Compound & Symmetry & System & expt. & Functional & Remark & Result \\
\hline
Sb$_2$SeSI$_2$ & Pmc2$_1$, #26 & - & - & PBE+D3(BJ) & - & SbSeI–SbSI mixing energy (Pnma endmembers as reference) 4.109 meV per atom \\
MgCd$_3$Se$_2$Te$_2$ & Pm, #6 & - & - & MACE-MPA-0+D3(BJ) (machine-learned potential) & - & average volume per atom 31.5 Å³/atom \\
SnSi$_3$ & Cmcm, #63 & (001) slab, 4.0 Å slab, dangling bonds saturated with H & - & GGA-PBEsol & - & valence band maximum below the vacuum level 5.03 eV \\
TaAl$_4$ & C2/m, #12 & - & - & PET-OMAD-S (machine-learned potential) & - & average volume per atom 16.5 Å³/atom \\
Cd$_2$ZnTe$_3$ & Imm2, #44 & - & - & MS2 & - & theoretical widest DOS gap near the Fermi level E$_F$ 1.124 eV; theoretical energy gap between occupied and unoccupied states 1.124 eV \\
La$_2$FeAlO$_6$ & R$\bar{3}$, #148 & neutral vacant iron site, supercell size: 40 atoms & - & PBE+U & - & total spin magnetic moment of the cell 12 μ_B; largest on-site spin moment 3.708 μ_B \\
CsRbBi$_2$F$_8$ & P2/m, #10 & - & - & GGA-PBEsol & - & ε$_∞$ (isotropic average) 2.788 \\
Ni$_2$GaAs & Pmn2$_1$, #31 & (010) slab, 10.9 Å thin film & - & r²SCAN & doubtful & Fermi-level density of states 0.419 states/eV per atom \\
Li$_4$GeSiS$_6$ & Cm, #8 & (010) slab, 17.7 Å thin film & - & PBE+D3 & doubtful: it includes the strain energy of another functional's geometry & surface energy per unit area 0.41 J m⁻² \\
K$_4$Na$_4$AsPCl$_2$ & Pm, #6 & tellurium on the chlorine site (site 2 of 2), on 1 of 4 sublattice sites & - & GGA-PBEsol & - & ΔE$_{sub}$ 1.03 eV \\
Pb$_6$S$_5$Se & C2/m, #12 & (010) slab, 18.9 Å thin film & - & GGA-PBE & doubtful: the gap is so narrow that the bands may be crossed or inverted & theoretical minimum direct energy gap 0.091 eV \\
CoPdGe & P4/nmm, #129 & (100) slab, 3.6 Å thin film & - & optB88-vdW & - & net magnetization 0.44 Bohr magnetons per atom \\
TiFeO$_3$ & R3c, #161 & - & TiFeO3 (R-3): ordered moment = 4 μB (for Fe, approximate, neutron diffraction) & GGA-PBE & - & largest on-site spin moment 3.429 μ_B \\
TiInO$_3$ & R3c, #161 & - & - & SevenNet-0 (machine-learned potential) & - & average volume per atom 11.9 Å³/atom \\
LuCu5 & I-4m2 & neutral Lu vacancy, under -2% of biaxial strain in the (001) plane, 24-atom cell, Cu-rich & - & WC & doubtful: it includes the strain energy of another functional's geometry & E$_{form}$ 2.30 eV \\
InNbO$_4$ (indium niobate) & P2/c, #13 & (001) slab, 7.7 Å thin film & - & r²SCAN & - & electron affinity (EA) 3.79 eV \\
CoCuAl$_2$ & P4/mmm, #123 & (110) slab, 6.0 Å thin film & - & PW91 & - & D(E) averaged from about 0.2 eV below to about 0.2 eV above E$_F$ 0.560 states/eV per atom; spin polarisation near the Fermi level -8.36 %; largest on-site spin moment 0.228 μ_B \\
Zn2TeSe & Cm & - & - & Stillinger-Weber (force field) & - & isotropic shear modulus μ (Hill approximation) 31.46 GPa; VRH-averaged elastic modulus E 82.70 GPa; highest Gamma-point phonon wavenumber of the calculated cell 319.2 cm-1 \\
InGaO$_3$ & - & (100) slab, roughly 13 angstroms thick, using the ordered phase's crystallographic axes & - & GGA-PBEsol & - & electron affinity (EA) 4.93 eV \\
face-centered cubic iridium & - & - & - & LDA & - & D(E) averaged from about 0.2 eV below to about 0.2 eV above E$_F$ 0.968 states/eV per atom; average v$_F$ 7.571 10⁵ m/s \\
CdZnS$_2$ & P6$_3$mc, #186 & (10$\bar{1}$0) slab, 10.4 Å thin film & - & PET-OMat-S (machine-learned potential) & - & surface energy per unit area 0.41 J m⁻² \\
BiAs (bismuth arsenide) & C2/m, #12 & (100) slab, 7.2 Å thin film & - & PET-OMAD-S (machine-learned potential) & - & surface energy per unit area 0.23 J m⁻² \\
Cd4ZnTe5 & R3m & - & - & bond-order (force field) & without LO-TO splitting & highest optical phonon frequency at Γ 221 cm-1 \\
Mo$_2$S$_3$Se & Cm, #8 & 2D sheet, layer count 1 & - & HSE06@PBE & - & theoretical minimum direct energy gap 2.235 eV \\